First-principles data

formula; space group; functional; formation energy [eV/atom]
rhombohedral Co1 Ir1 Ni2 Sc4; R-3m, No. 166; r2SCAN meta-GGA; -0.6
tetragonal Cs2 I2 K2 S1; I4/mmm, No. 139; r2SCAN+rVV10; -1.5
hexagonal Au2 In3 Mg3; P-62m, No. 189; r2SCAN meta-GGA; -0.4
Zr2Ir5Al; Pbam; r2SCAN meta-GGA; -0.9
tetragonal Al2 Nb2 Zr1; P4/mbm, No. 127; r2SCAN meta-GGA; -0.4
orthorhombic B4 Mg1 Sc1; Immm, No. 71; r2SCAN meta-GGA; -0.5
V3CoN; Cmcm; r2SCAN meta-GGA; -0.6
orthorhombic Pd1 Sc2 Si1; Amm2, No. 38; r2SCAN meta-GGA; -0.9
Zr4C3; C2/m; r2SCAN meta-GGA; -0.9
Na2Sn2Ge2O7; P-3; r2SCAN meta-GGA; -1.8
monoclinic sodium tetrachlorobismuthate; C2/c, No. 15; r2SCAN+rVV10; -1.5
hexagonal Cs3 K3 Se2 Te4; P-62m, No. 189; r2SCAN+rVV10; -1.0
tetragonal Ge1 Mn2 Zn1; P4/mmm, No. 123; r2SCAN meta-GGA; -0.1
monoclinic Cu2 Se3 Y1; C2/m, No. 12; r2SCAN meta-GGA; -0.9
Cr5Rh6Pd; Immm; r2SCAN meta-GGA; -0.1
monoclinic Bi3 Pt1; P21/m, No. 11; r2SCAN+rVV10; -0.1
rhombohedral Ag1 F6 Li1 Pd2; R3, No. 146; r2SCAN meta-GGA; -1.7
cubic Cd1 O6 Po1 Ra2; Fm-3m, No. 225; r2SCAN meta-GGA; -1.9
monoclinic Ca3 Pd1 Sn3; C2/m, No. 12; r2SCAN meta-GGA; -0.8
tetragonal Fe1 Ga2 Ru3; P4/mmm, No. 123; r2SCAN meta-GGA; -0.2
Li4FeTeO6; C2; r2SCAN+U; -1.9
monoclinic Cu2 S1 Te2 Zr1; C2/m, No. 12; r2SCAN meta-GGA; -0.8
monoclinic N6 Np2 Pu1 Sr3; C2/m, No. 12; r2SCAN meta-GGA; -1.4
tetragonal In1 Ti2 Zn1; I4/mmm, No. 139; r2SCAN meta-GGA; -0.3
tetragonal Ag1 Fe1 Zn4; P4/mmm, No. 123; r2SCAN meta-GGA; 0.0
Pd6AgAu5; P2/m; r2SCAN meta-GGA; -0.1
Ca2Pd3Sn4; Cmce; r2SCAN meta-GGA; -0.7
monoclinic Fe1 Ge2 O6 Zn1; C2/c, No. 15; r2SCAN+U; -1.8
C35H38O5; P1; r2SCAN+rVV10; -0.2
tetragonal Ni3 Si4 Th2 Zn1; P-4m2, No. 115; r2SCAN meta-GGA; -0.8
orthorhombic Ca1 Li3 P2; Immm, No. 71; r2SCAN meta-GGA; -0.9
Cu2GaCl6; C2/m; r2SCAN+U+rVV10; -1.0